Computed values

compound	space group	case	method	remark	result
(11-20) Cd3HgZnS5 surface	R3m	t_film = 8.1 Å	HSE06	-	calculated bandgap 2.41 eV
Ti3CrN4	R-3m	-	PBEsol	without LO-TO splitting	ω_max(Γ) 618 cm^-1
Ba2Au3Ge	Pmm2	neutral Au vacancy (next to 1 Au and 2 Ge), 24-atom cell	r²SCAN	-	average outward movement of the atoms coordinating the defect site 0.057 Å; maximum change in position of a host atom 0.086 Å
(100) NbPt3 surface	Pmmn	t_film = 4.6 Å	MS-B86bl	-	N(E) within ~0.2 eV of EF 0.906 states/eV per atom
BaSrZnAl	R3m	(11-20) surface, 4.5 Å film	HSE12	doubtful: it includes the strain energy of another functional's geometry	surface energy σ 0.54 J m⁻²
CaAuAl4Ge2	R-3m	In_Al center (next to 1 Au and 3 Ge), 1/16 substitution	PBEsol	-	substitution energy E_sub 0.40 eV
Y4ScS4	I4/m	-	PBEsol	-	cell volume per atom 21.3 Å³/atom
(010) CuSbS surface	Pnma	t_film = 5.9 Å	SOGGA	-	calculated bandgap 0.42 eV
Ba2ScPbO6	Fm-3m	neutral Sc-on-Ba antisite, 30-atom cell, from the pure elements	PBEsol	-	E_form -2.03 eV
Ni5PbAs	P4/mmm	-	OFR2	-	N(E) within ~0.4 eV of EF 0.567 states/eV per atom
Zr5Cu2Al	I4/mmm	-	PBEsol	-	N(E) within ~0.2 eV of EF 0.773 states/eV per atom; GH 48.45 GPa; Young's modulus E in the Hill approximation 127.3 GPa; elastic constant C11 162.9 GPa; elastic constant C12 85.00 GPa; elastic constant C13 92.72 GPa
CoNi	Pnma	-	EAM (force field)	-	cell volume per atom 11.0 Å³/atom